Simulation summary

Calculations on N at the Σ13 (510)[001] symmetric tilt grain boundary in bcc Mo (1.32 solute atoms per nm²) with RPBE (remark: the same calculation in r2SCAN missed its lab check) yield a segregation energy from its most stable site in bulk Mo (negative if bound) (most stable site) of -1.79 eV.